Simulation summary

Nb in place of one Si atom 3.1 Å below the Ni-terminated δ-Ni2Si(100) surface, axes b < a < c; RPBE on rescaled rev-vdW-DF2 geometries (remark: the same calculation in rev-vdW-DF2 missed its lab check on pure metals; the clean slab may be magnetic); substitution energy (Nb taken from solid Nb, Si returned to solid Si) 1.72 eV
Pd-doped stepped Ru(101̄5) (one dopant atom on the Ru site 0.8 Å below the surface); rev-vdW-DF2 (remark: this method missed its lab check on pure metals); substitution energy (Pd taken from solid Pd, Ru returned to solid Ru) -0.12 eV; segregation energy (from the like site 3.9 Å deep, negative if this site is favored) -0.60 eV
Ru in place of one Si atom in the top plane of the Si/Ti-terminated C54-TiSi2(131) surface, axes a < b < c; r2SCAN+rVV10 on rescaled rev-vdW-DF2 geometries (remark: the same calculation in rev-vdW-DF2 missed its lab check on pure metals); substitution energy (Ru taken from solid Ru, Si returned to solid Si) 1.07 eV; segregation energy (from the like site 4.6 Å deep, negative if this site is favored) -0.36 eV
Al-terminated NiAl(100) slab with one Nb atom substituted for Al in its uppermost atomic plane; RPBE on rescaled rev-vdW-DF2 geometries (remark: the same calculation in rev-vdW-DF2 missed its lab check on pure metals; the clean slab may be magnetic); substitution energy (Nb taken from solid Nb, Al returned to solid Al) 1.16 eV